rev-vdW-DF2 run on (101) surface of α-cristobalite SiO₂ with 4.9 Q³ silanols/nm², band of the O-H stretch of OH bonded to Si (2 modes per cell) at the reacting site after the step O-HfBr3* + H2O → O-HfBr2(OH)* + HBr (earlier: HfBr4 binds at O-H and loses Br as HBr), 1.6 nm² cell (remark: the product may have lower forms) finished: mean length of the stretching bonds = 0.975 Å
r2SCAN+rVV10 run on amorphous InGaZnO₄ slab bearing 6.9 OH per square nanometer of surface, band of the Si-O stretch of OH bonded to Si (mixed with the bend of OH bonded to Ga and In; bend of OH bonded to two Zn; one mode per cell) at the reacting site after the step O-SiH3* + H2O → O-SiH2(OH)* + H2 (earlier: SiH3(NiPr2) binds at O-H and loses NiPr2 as HNiPr2), 1.2 nm² cell (remark: one small patch, and a learned potential made the glass; the product may have lower forms) finished: mean length of the stretching bonds = 1.629 Å, Cartesian force constant between the bond's two atoms (along the bond) = 26.6 eV/Å², share of the named motion in the band = 36 %
GGA-PBEsol run on amorphous HfO₂ slab bearing 6.7 OH per square nanometer of surface, band of the antisymmetric Hf-O stretch of OH bonded to two Hf (one mode per cell) at the reacting site after the step O-H* + HfCl4 → O-HfCl3* + HCl, 1.2 nm² cell (remark: one small patch, and a learned potential made the glass; the product may have lower forms) finished: mean length of the stretching bonds = 2.117 Å
rev-vdW-DF2 run on β-Si3N4(0001) with 6.0 NH2 and 6.0 NH per nm², band of the antisymmetric C-H stretch of CH2 bonded to two C (mixed with the antisymmetric C-H stretch of CH3 bonded to C; one mode per cell) at the reacting site after the step N-H* + Si(nPr)(OMe)3 → N-Si(nPr)(OMe)2* + MeOH, 1.5 nm² cell (remark: the product may have lower forms) finished: mean length of the stretching bonds = 1.105 Å